| Crystal | Space group | Method | Result |
|---|---|---|---|
| Mn2VO4 | P-1 | r2SCAN | site magnetic moment (max.) 3.91 Bohr magnetons; magnetization 0.46 T; energy gain of the FM state over the most stable alternative spin configuration -45.4 meV per magnetic atom |
| KNaLaTaO$_5$ | P4/nmm | r2SCAN | net spin moment 0.0 μ_B/atom |